DFT results

compound; case; theory; remark; result
low-density a-SiO2; one triplet O2 molecule, one supercell's bottleneck, ring window of 9 Si + 9 O atoms, centered 2.63 Å from the nearest atom of the guest-free host, minimum contact distance d(O–O) = 2.74 Å; transition-state theory on r²SCAN+rVV10; "not checked against measurements; the glass is a bond-switching model; the search can miss sites where the gas takes an electron or reacts; uncertain by an order of magnitude or more; a real film may be far more permeable"; "log10 P at 25 °C for that cell (dilute-gas permeability P in mol/(m·s·Pa)) -12.5; log10 P at 200 °C for that cell (dilute-gas permeability P in mol/(m·s·Pa)) -12.9; log10 P at 400 °C for that cell (dilute-gas permeability P in mol/(m·s·Pa)) -13.1; log10 P at 900 °C for that cell (dilute-gas permeability P in mol/(m·s·Pa)) -13.1"
hydrogenated amorphous silicon carbonitride (a-SiCN:H, 21 at.% H, Si46N32C26H28 cell); one NH3 molecule; transition-state theory on r²SCAN+rVV10; "not checked against measurements; the glass is a bond-switching model; may hold only below about 10^0 Pa; for the intact gas, which may also react with the glass; uncertain by an order of magnitude or more; a real film may be far more permeable; in some cells one of the path's saddles is unconfirmed, so the barrier may be too low, or a lower path may be missing, or counted from a lower form of the glass"; log10 P (P in mol m⁻¹ s⁻¹ Pa⁻¹, dilute gas, 25 °C, median of 5 cells) -49.5
hydrogen-free a-SiOC containing 9 at.% carbon (Si42C10O64 cell); one Kr atom; transition-state theory on r²SCAN+rVV10; "not checked against measurements; the glass is a bond-switching model; may hold only below about 10^4 Pa; uncertain by an order of magnitude or more; a real film may be far more permeable"; log10 P (P in mol m⁻¹ s⁻¹ Pa⁻¹, dilute gas, 25 °C, median of 5 cells) -37.7
Nb2O5 (amorphous); one He atom, single-cell bottleneck in a ring containing 5 niobium and 5 oxygen atoms, center-to-nearest-atom distance 2.15 Å in the pristine glass, closest approach 2.26 Å between He and O; transition-state theory on r²SCAN+rVV10; "not checked against measurements; a learned potential made the glass; uncertain by an order of magnitude or more; a real film may be far more permeable"; "log10 P at 25 °C for that cell (dilute-gas permeability P in mol/(m·s·Pa)) -19.4; log10 P at 200 °C for that cell (dilute-gas permeability P in mol/(m·s·Pa)) -17.1; log10 P at 400 °C for that cell (dilute-gas permeability P in mol/(m·s·Pa)) -16.0"
amorphous H12Si108 (a-Si:H, 10 at.% H); one H2 molecule, migration bottleneck of one amorphous cell, 7 Si in the ring, nearest atom of the unperturbed glass 1.97 Å from the centre, shortest contact H···Si = 1.94 Å; transition-state theory on r²SCAN+rVV10; "not checked against measurements; a learned potential made the glass; for the intact gas, which may also react with the glass; uncertain by an order of magnitude or more; a real film may be far more permeable"; "log10 P at 25 °C for that cell (dilute-gas permeability P in mol/(m·s·Pa)) -41.4; log10 P at 200 °C for that cell (dilute-gas permeability P in mol/(m·s·Pa)) -31.0; log10 P at 400 °C for that cell (dilute-gas permeability P in mol/(m·s·Pa)) -25.7"
amorphous SiBCN with 8% H (modelled as Si28B24N54C8H10); one H2O molecule, at one cell's bottleneck, in a ring of 3 Si, 4 B, 1 C and 6 N atoms, centred 1.63 Å from the nearest atom of the undisturbed glass, closest contact H to N 1.64 Å; transition-state theory on r²SCAN+rVV10; "not checked against measurements; the glass is a bond-switching model; may hold only below about 10^-3 Pa; for the intact gas, which may also react with the glass; uncertain by an order of magnitude or more; a real film may be far more permeable"; log10 P at 25 °C for that cell (dilute-gas permeability P in mol/(m·s·Pa)) -31.0
hydrogenated amorphous carbon with 36 atomic percent hydrogen (simulated as C96H54); one N2 molecule; transition-state theory on rev-vdW-DF2 on r²SCAN+rVV10 geometries; "not checked against measurements; the glass is a bond-switching model; for the intact gas, which may also react with the glass; uncertain by an order of magnitude or more; a real film may be far more permeable"; "log10 P (P in mol m⁻¹ s⁻¹ Pa⁻¹, dilute gas, 25 °C, median of 5 cells) -47.7; log10 P (P in mol m⁻¹ s⁻¹ Pa⁻¹, dilute gas, 200 °C, median of 5 cells) -35.7; log10 P (P in mol m⁻¹ s⁻¹ Pa⁻¹, dilute gas, 400 °C, median of 5 cells) -29.5"
a-SiC:H (42 at.% H, Si40C44H60); one Ar atom; transition-state theory on r²SCAN on r²SCAN+rVV10 geometries; "not checked against measurements; the glass is a bond-switching model; uncertain by an order of magnitude or more; a real film may be far more permeable; in some cells the top is approximate, as no saddle converged"; "log10 P (P in mol m⁻¹ s⁻¹ Pa⁻¹, dilute gas, 25 °C, median of 5 cells) -55.8; log10 P (P in mol m⁻¹ s⁻¹ Pa⁻¹, dilute gas, 200 °C, median of 5 cells) -40.4; log10 P (P in mol m⁻¹ s⁻¹ Pa⁻¹, dilute gas, 400 °C, median of 5 cells) -32.6"
SiOₓ (amorphous, x = 1.5, cell formula Si44O66); one H2O molecule, single-cell bottleneck in a ring containing 7 silicon and 6 oxygen atoms, center-to-nearest-atom distance 1.92 Å in the pristine glass, closest approach 1.60 Å between H and O; transition-state theory on r²SCAN+rVV10; "not checked against measurements; the glass is a bond-switching model; may hold only below about 10^2 Pa; uncertain by an order of magnitude or more; a real film may be far more permeable"; log10 P at 25 °C for that cell (dilute-gas permeability P in mol/(m·s·Pa)) -21.1
amorphous SiO2 with one OH group to six Si (modelled as Si36O75H6); one H2O molecule, at one cell's bottleneck, in a ring of 12 Si and 12 O atoms, centred 2.13 Å from the nearest atom of the undisturbed glass, closest contact H to O 1.93 Å; transition-state theory on r²SCAN+rVV10; "not checked against measurements; the glass is a bond-switching model; may hold only below about 10^1 Pa; a lower path may be missing; uncertain by an order of magnitude or more; a real film may be far more permeable"; log10 P at 25 °C for that cell (dilute-gas permeability P in mol/(m·s·Pa)) -18.7
amorphous Zr2Al2O7; one He atom, at one cell's bottleneck, in a ring of 2 Al, 2 Zr and 4 O atoms, centred 1.61 Å from the nearest atom of the undisturbed glass, closest contact He to O 2.04 Å; transition-state theory on r²SCAN+rVV10; "not checked against measurements; a learned potential made the glass; bonds of the glass change; uncertain by an order of magnitude or more; a real film may be far more permeable"; "log10 P at 25 °C for that cell (dilute-gas permeability P in mol/(m·s·Pa)) -49.8; log10 P at 200 °C for that cell (dilute-gas permeability P in mol/(m·s·Pa)) -36.4; log10 P at 400 °C for that cell (dilute-gas permeability P in mol/(m·s·Pa)) -29.6"
SiOₓ (amorphous, x = 1.75, cell formula Si40O70); one H2 molecule; transition-state theory on PBE0-D3(BJ) on r²SCAN+rVV10 geometries; "not checked against measurements; the glass is a bond-switching model; uncertain by an order of magnitude or more; a real film may be far more permeable"; "log10 P (P in mol m⁻¹ s⁻¹ Pa⁻¹, dilute gas, 25 °C, median of 5 cells) -20.2; log10 P (P in mol m⁻¹ s⁻¹ Pa⁻¹, dilute gas, 200 °C, median of 5 cells) -17.5; log10 P (P in mol m⁻¹ s⁻¹ Pa⁻¹, dilute gas, 400 °C, median of 5 cells) -16.1; log10 P (P in mol m⁻¹ s⁻¹ Pa⁻¹, dilute gas, 900 °C, median of 5 cells) -14.6"
OSG network (SiCOH) of composition Si32C16O48H32 whose bridging units are 25% CH2; one H2O molecule; transition-state theory on r²SCAN on r²SCAN+rVV10 geometries; "not checked against measurements; the glass is a bond-switching model; uncertain by an order of magnitude or more; a real film may be far more permeable"; "log10 P (P in mol m⁻¹ s⁻¹ Pa⁻¹, dilute gas, 200 °C, median of 5 cells) -17.6; log10 P (P in mol m⁻¹ s⁻¹ Pa⁻¹, dilute gas, 400 °C, median of 5 cells) -16.7"
hydrogenated amorphous silicon carbonitride (a-SiCN:H, 39 at.% H, Si36N22C28H54 cell); one Ne atom; transition-state theory on r²SCAN+rVV10; "not checked against measurements; the glass is a bond-switching model; uncertain by an order of magnitude or more; a real film may be far more permeable"; "log10 P (P in mol m⁻¹ s⁻¹ Pa⁻¹, dilute gas, 25 °C, median of 5 cells) -15.6; log10 P (P in mol m⁻¹ s⁻¹ Pa⁻¹, dilute gas, 200 °C, median of 5 cells) -14.8; log10 P (P in mol m⁻¹ s⁻¹ Pa⁻¹, dilute gas, 400 °C, median of 5 cells) -14.4"
organosilicate glass (SiCOH) with one methyl group to each Si (modelled as Si22C22O33H66); one H2O molecule, at one cell's bottleneck, centred 1.9 Å from the nearest atom of the undisturbed glass, closest contact H to H 1.97 Å; transition-state theory on r²SCAN+rVV10; "not checked against measurements; the glass is a bond-switching model; a lower path may be missing; uncertain by an order of magnitude or more; a real film may be far more permeable"; "log10 P at 200 °C for that cell (dilute-gas permeability P in mol/(m·s·Pa)) -12.7; log10 P at 400 °C for that cell (dilute-gas permeability P in mol/(m·s·Pa)) -13.1"
amorphous SiN:H containing 20 at.% hydrogen (modeled as Si44N62H26); one HF molecule, single-cell bottleneck in a ring containing 8 silicon and 8 nitrogen atoms, center-to-nearest-atom distance 1.42 Å in the pristine glass, closest approach 1.31 Å between H and N; transition-state theory on r²SCAN+rVV10; "not checked against measurements; the glass is a bond-switching model; may hold only below about 10^-1 Pa; for the intact gas, which may also react with the glass; one of the path's saddles is unconfirmed, so the barrier may be too low; uncertain by an order of magnitude or more; a real film may be far more permeable"; log10 P at 25 °C for that cell (dilute-gas permeability P in mol/(m·s·Pa)) -18.8
amorphous HfAl2O5; one He atom; transition-state theory on PBE0-D3(BJ) on r²SCAN+rVV10 geometries; "not checked against measurements; a learned potential made the glass; uncertain by an order of magnitude or more; a real film may be far more permeable"; "log10 P (P in mol m⁻¹ s⁻¹ Pa⁻¹, dilute gas, 25 °C, median of 5 cells) -41.0; log10 P (P in mol m⁻¹ s⁻¹ Pa⁻¹, dilute gas, 200 °C, median of 5 cells) -30.8; log10 P (P in mol m⁻¹ s⁻¹ Pa⁻¹, dilute gas, 400 °C, median of 5 cells) -25.7"
phosphosilicate glass with one P to eight Si (modelled as Si32P4O74); one Ar atom; transition-state theory on PBE0-D3(BJ) on r²SCAN+rVV10 geometries; "not checked against measurements; the glass is a bond-switching model; uncertain by an order of magnitude or more; a real film may be far more permeable"; "log10 P (P in mol m⁻¹ s⁻¹ Pa⁻¹, dilute gas, 25 °C, median of 5 cells) -32.7; log10 P (P in mol m⁻¹ s⁻¹ Pa⁻¹, dilute gas, 200 °C, median of 5 cells) -25.8; log10 P (P in mol m⁻¹ s⁻¹ Pa⁻¹, dilute gas, 400 °C, median of 5 cells) -22.3; log10 P (P in mol m⁻¹ s⁻¹ Pa⁻¹, dilute gas, 900 °C, median of 5 cells) -18.8"
OSG (SiCOH) with two methyl groups per three Si atoms (modeled as Si27C18O45H54); one N2 molecule; transition-state theory on rev-vdW-DF2 on r²SCAN+rVV10 geometries; "not checked against measurements; the glass is a bond-switching model; uncertain by an order of magnitude or more; a real film may be far more permeable; in some cells the top is approximate, as no saddle converged, or the gas only turns or shifts at the saddle, or what the saddle joins is unconfirmed, or one of the path's saddles is unconfirmed, so the barrier may be too low"; "log10 P (P in mol m⁻¹ s⁻¹ Pa⁻¹, dilute gas, 25 °C, median of 5 cells) -19.4; log10 P (P in mol m⁻¹ s⁻¹ Pa⁻¹, dilute gas, 200 °C, median of 5 cells) -17.5; log10 P (P in mol m⁻¹ s⁻¹ Pa⁻¹, dilute gas, 400 °C, median of 5 cells) -16.4"
fluorosilicate glass (SiOF) with 7% F (modelled as Si36F8O68); one HF molecule, at one cell's bottleneck, in a ring of 7 Si and 7 O atoms, centred 2.06 Å from the nearest atom of the undisturbed glass, closest contact H to O 1.77 Å; transition-state theory on r²SCAN+rVV10; "not checked against measurements; the glass is a bond-switching model; uncertain by an order of magnitude or more; a real film may be far more permeable"; "log10 P at 200 °C for that cell (dilute-gas permeability P in mol/(m·s·Pa)) -15.0; log10 P at 400 °C for that cell (dilute-gas permeability P in mol/(m·s·Pa)) -14.9; log10 P at 900 °C for that cell (dilute-gas permeability P in mol/(m·s·Pa)) -14.7"
amorphous SiOCN containing 11 atomic percent hydrogen (modeled as Si40O40N18C10H14); one CH4 molecule; transition-state theory on r²SCAN+rVV10; "not checked against measurements; the glass is a bond-switching model; uncertain by an order of magnitude or more; a real film may be far more permeable"; "log10 P (P in mol m⁻¹ s⁻¹ Pa⁻¹, dilute gas, 200 °C, median of 5 cells) -29.7; log10 P (P in mol m⁻¹ s⁻¹ Pa⁻¹, dilute gas, 400 °C, median of 5 cells) -25.3"
borophosphosilicate glass with a 3:2:14 molar ratio of boron to phosphorus to silicon (model composition Si28B6P4O75); one HF molecule, at the bottleneck of one simulation cell, in a ring of 9 Si, 2 B, 2 P and 13 O atoms, centered 2.33 Å from the nearest atom of the unperturbed glass, shortest contact H–O 1.65 Å; transition-state theory on r²SCAN+rVV10; "not checked against measurements; the glass is a bond-switching model; for the intact gas, which may also react with the glass; uncertain by an order of magnitude or more; a real film may be far more permeable"; "log10 P at 200 °C for that cell (dilute-gas permeability P in mol/(m·s·Pa)) -13.2; log10 P at 400 °C for that cell (dilute-gas permeability P in mol/(m·s·Pa)) -13.7; log10 P at 900 °C for that cell (dilute-gas permeability P in mol/(m·s·Pa)) -14.0"
amorphous Si4O5N2; one CO molecule; transition-state theory on r²SCAN on r²SCAN+rVV10 geometries; "not checked against measurements; a learned potential made the glass; for the intact gas, which may also react with the glass; uncertain by an order of magnitude or more; a real film may be far more permeable"; "log10 P (P in mol m⁻¹ s⁻¹ Pa⁻¹, dilute gas, 25 °C, median of 5 cells) -47.7; log10 P (P in mol m⁻¹ s⁻¹ Pa⁻¹, dilute gas, 200 °C, median of 5 cells) -35.8; log10 P (P in mol m⁻¹ s⁻¹ Pa⁻¹, dilute gas, 400 °C, median of 5 cells) -29.7; log10 P (P in mol m⁻¹ s⁻¹ Pa⁻¹, dilute gas, 900 °C, median of 5 cells) -23.5"
amorphous Al2SiO5; one H2O molecule, at one cell's bottleneck, in a ring of 4 Al, 2 Si and 6 O atoms, centred 1.58 Å from the nearest atom of the undisturbed glass, closest contact H to O 1.35 Å; transition-state theory on r²SCAN+rVV10; "not checked against measurements; a learned potential made the glass; may hold only below about 10^-7 Pa; for the intact gas, which may also react with the glass; a lower path may be missing; uncertain by an order of magnitude or more; a real film may be far more permeable"; log10 P at 25 °C for that cell (dilute-gas permeability P in mol/(m·s·Pa)) -42.2